Calculations on scandium tungstate (Pbcn, #60) with r²SCAN with the gap of HSE06, with independent particles yield a k (film, λ = 193 nm) of 0.58 and a n_film(193 nm) of 2.65.
With r2SCAN meta-GGA, we obtain for TmCu2Ge2 (I4/mmm) a spectral bandwidth of optical hyperbolicity of 0.00 eV, a metric chroma (C*) of 4, a L* of 75, a color coordinate a* of 4, a CIELAB b* of 1 and a plasma energy (minimum over polarisation directions) of 4.27 eV.
Calculations on AgCuZnSnTe4 (I-4) (temperature: 300) with Boltzmann equation in r²SCAN+rVV10 yield a lattice thermal conductivity (κxx + κyy + κzz)/3 at 300 K (r2SCAN, BTE) of 3.42 W/(m K), a lowest directional κL at 300 K (r2SCAN, phonon BTE) of 3.12 W/(m K), a ratio of largest to smallest principal lattice thermal conductivity at 300 K from the phonon Boltzmann equation at the r²SCAN level of 1.15, a r2SCAN+vdW average phonon linewidth-to-frequency ratio at 300 K of 2.3 % and a wave-like tunneling fraction of the lattice thermal conductivity at 300 K from the Boltzmann transport equation with r2SCAN of 2.32 %.
With r2SCAN meta-GGA, we obtain for Sc3N2S (P-3m1) (spin-orbit: if heavy) a r2SCAN resistivity of a square wire of width 8 nm at 300 K, including any spin-orbit correction of 26.3 μΩ-cm.
With BSE on r²SCAN, we obtain for Hg3BeS4 (I-42m, #121) a Be K-edge XLD of 2.27 Mb and a redshift of the first beryllium K-edge peak from the conduction band onset by the Bethe-Salpeter equation of -1.3 eV.
With HSE06 hybrid DFT, we obtain for Mg3ZnTe4 (I-42m, #121) a magnetization M of 0.00 μ_B/atom.
With r2SCAN meta-GGA, we obtain for CuNb2CS2 (P3m1) a compression modulus of 164 GPa.
With strained cells' levels (r²SCAN, without spin-orbit coupling), we obtain for indium monoselenide (P63mc, #186) (temperature: 600, bands: hse06, carriers: electrons, doping: 19) a deformation potential constant E1 for electrons of 3.9 eV.